| Crystal | System | Functional | Remark | Result |
|---|---|---|---|---|
| Ge-Ge cleavage step of SiGe etching by aqueous HF (modeled with the GeH(GeH3)(SiH3)-GeH3 cluster) | explicit solvation by 3 extra waters, 1 molar etchant, direct channel, not via an adduct | PBE0-D3(BJ)/SMD//B3LYP-D4 | this method missed its lab check; the change with temperature is unreliable; ωB97M-V's barriers for Ge and SiGe are far above those from measured etch rates | log10 of the Eyring rate per bond in s⁻¹ (80 °C, 1 mol/L of etchant) -13.7 |
| elementary step AlClI3* → AlI3* + Cl* at the Al/Co-terminated (110) surface of CoAl | - | harmonic transition-state theory on optB88-vdW//rev-vdW-DF2 | the same calculation in rev-vdW-DF2 missed its lab check on barriers; a lower path, on which other bonds change too, may exist; the saddle is mainly another motion than the bond's breaking | log10 of the forward rate constant in s⁻¹ (200 °C) 6.1; log10 of the forward rate constant in s⁻¹ (300 °C) 7.2; log10 of the forward rate constant in s⁻¹ (400 °C) 7.9 |
| aqueous-phase rupture of the Si–O linkage by H2O in aluminum silicate modeled as the cluster Si(OH)3-OAl(OH)2(H2O) | associative reaction in pure water with 3 more waters included explicitly | ωB97M-V/C-PCM//B3LYP-D4 | this method missed its lab check; the metal has fewer neighbors than in many solids, so may react far more easily than its film; the metal may hold too few waters; forms with a further bridge, which can be much lower, were left out | Gibbs energy barrier at 25 °C (largest rise from the reactants or any minimum reached first) 84.4 kJ/mol; log10 of the Eyring rate per bond in s⁻¹ (25 °C, in pure water) -2.0 |
| hydrogenated amorphous silicon carbonitride (SiCN:H) with 39% H (modelled as Si36N22C28H54) | reaction Si-N + H2 → Si-H + H-N of one molecule with one Si-N bond, at one 1.79 Å bond picked for a low transition state, with the attacked Si bonded to 1 N and 3 C, and the leaving N to 3 Si at angles of 106° and 115° to the bond | r²SCAN+rVV10 | this method missed its lab check on reaction energies; the glass is a bond-switching model | reaction energy (from the free gas and the empty glass, negative if favourable) 0.17 eV |
| process InCl3(PH3)(g) + e⁻ → InCl2(PH3)(g) + Cl⁺(g) + 2e⁻ | - | PBE0-D3(BJ)//ωB97X-D3(BJ) | not checked against measurements | thermochemical threshold energy at 0 K 16.82 eV |
| zircon-type HfSiO4 | hafnium monovacancy, μ_tot(q = +1) = 1 μB, μ_tot(q = 0) = 0 μB | HISS | - | mass-weighted displacement ΔQ between the charge states (+1/0) 2.67 amu^½ Å; largest displacement of an atom between the charge states (+1/0) 0.17 Å |
| wurtzite AlN with Sc on 25% of the cation sites | (0001) film at -2% biaxial strain, one quasi-random Al36Sc12N48 cell | r²SCAN+rVV10 | not checked against measurements | longitudinal sound speed along c at open circuit 9.80 km/s |
| non-crystalline Al2O3 with 7.2 surface OH groups per square nanometer | reaction C2H3O2* + H2 → AcOH + H* at a full inhibitor layer of acetic acid (bound by AcOH + OH* → C2H3O2* + H2O; 5.4 per nm²), 1.11 nm² surface unit cell | r²SCAN+rVV10 | one patch of a glass that a learned potential made; the reference surface relaxed to a lower form; the slab has a lower form | length of the new H-Al bond in the product 1.59 Å |
| adsorbed OH layer on Sc/Si-terminated ScSi(010) (lattice constants c < a < b) | 1.16 nm² surface supercell | rev-vdW-DF2 | lies above a mixture of thinner and denser layers in rev-vdW-DF2 | work function (5.2 per nm²) 3.36 eV; mean Bader charge per adsorbate (5.2 per nm²) -0.73 e |
| Al2O3 on GaN(0001) | Al atom (bonded to 5 O at 1.81 to 1.91 Å; 2.1 Å from the defect's centre; 1.8 Å into the amorphous Al2O3 from the interface at the Ga face (0001) of GaN) at an O vacancy (charge 0; 0.8 Å into the amorphous Al2O3 from the interface at the Ga face (0001) of GaN) in a stack | r²SCAN ΔSCF on HSE06 geometries | atoms' shifts narrowly missed their lab check; one small model of the interface; the glass has partly ordered; the frozen core made Al's shifts 12% off in test molecules | core-level Al 2p binding-energy shift (relative to the same atom without the defect) 0.07 eV |
| H-passivated 4H-SiC(0001) with single-bilayer steps | band of the C-H stretch of CH bonded to three Si (one mode per cell) at the reacting site before the step H* + H* → H2(g) (at an atom of a step's edge and the lower terrace's nearest (C-H and Si-H); with very narrow terraces), 2.6 nm² supercell | DFT (PBEsol) | - | harmonic wavenumber 2947 cm-1 |
| amorphous In-Ga-Zn oxide (In:Ga:Zn = 4:2:3) | O atom (bonded to 1 In, 1 Ga and 2 Zn; 2.89 Å from the defect) at an O vacancy holding two H (charge +2; as one H on metal and a hydroxyl; the missing O was bonded to 4 In; nearest metals In at 2.1 Å, In at 2.3 Å, In at 2.6 Å, In at 2.6 Å and In at 3.3 Å) | r2SCAN meta-GGA | not checked against measurements; a learned potential made the glass; without the cell's charged background, about 0.2 eV higher per unit of positive charge; with the core hole its sign may differ | initial-state O 1s binding-energy shift (relative to its element's mean in the defect-free film) -0.02 eV; initial-state O 1s binding-energy shift (relative to the same atom without the defect) 0.14 eV |